DFT results

At the DFT (LDA) level, orthorhombic TlIn₃SbBi₃ [Amm2, #38] (ε_biax = +3% in the (001) plane, all other strains zero) shows a density of states within about 0.2 eV of the Fermi energy of 0.391 states/eV per atom.

According to DFT-PBE, tetragonal TiNbN₂ [P4/mmm, #123] has a density of states within about 0.2 eV of the Fermi energy of 0.463 states/eV per atom, a mean Fermi velocity ⟨v_F⟩ of 7.721 10⁵ m/s and a ΔE relative to P6̄m2 of -73.74 meV/atom.

According to DFT (LDA), Janus PtSSe [P3m1, #156] (+2.4% isotropic strain within the (0001) plane) (remark: doubtful) has a density of states within about 0.2 eV of the Fermi energy of 0.185 states/eV per atom.

At the DFT (LDA) level, tetragonal Sr₂RuPbO₆ [I4/m, #87] (in the Sr₂RuSnO₆ lattice) shows a density of states within about 0.2 eV of the Fermi energy of 0.395 states/eV per atom, an electron spin polarization in an energy window around E_F of -89.49 % and a largest single-site spin moment (m_max) of 1.378 μB.

At the DFT (LDA) level, fcc scandium(II) hydride (+2% isotropic strain within the (001) plane) shows a density of states within about 0.2 eV of the Fermi energy of 0.254 states/eV per atom and a mean Fermi velocity ⟨v_F⟩ of 5.300 10⁵ m/s.

At the PBE+D3(BJ) level, trigonal WTaS₃Se [P3m1, #156] shows a density of states within about 0.2 eV of the Fermi energy of 0.428 states/eV per atom.

At the WC level, Fe2CoNi [R3m] shows a density of states within about 0.2 eV of the Fermi energy of 1.199 states/eV per atom, a mean Fermi velocity ⟨v_F⟩ of 2.292 10⁵ m/s, an electron spin polarization in an energy window around E_F of -59.84 % and a largest single-site spin moment (m_max) of 2.532 μB.

At the DFT (r2SCAN) level, Cu3Au-type Nb₃Si (remark: doubtful: the k-mesh, or the interpolation on it, may be too coarse) shows a density of states within about 0.2 eV of the Fermi energy of 0.877 states/eV per atom and a mean Fermi velocity ⟨v_F⟩ of 3.101 10⁵ m/s.

At the RPBE+D3 level, C15b Laves phase MgCu₄Sn (4 GPa) (remark: doubtful) shows a density of states within about 0.2 eV of the Fermi energy of 0.144 states/eV per atom.

According to BLYP, PtCuAl5 [Cm] (on the lattice of NiCuAl5) has a density of states within about 0.2 eV of the Fermi energy of 0.309 states/eV per atom.

According to DFT-PBEsol, monoclinic TaMo₃CN [Cm, #8] (+2.25% isotropic strain within the (001) plane) has a density of states within about 0.2 eV of the Fermi energy of 0.593 states/eV per atom, an E_strain of 16.26 meV/atom and an average in-plane stress (tensile positive) of 8.979 GPa.

According to DFT (r2SCAN), L12 NbRu₃ (ε_biax = -2.4% in the (001) plane, all other strains zero) has a density of states within about 0.2 eV of the Fermi energy of 0.986 states/eV per atom, a mean Fermi velocity ⟨v_F⟩ of 5.388 10⁵ m/s, an E_strain of 34.70 meV/atom and an average in-plane stress (tensile positive) of -17.17 GPa.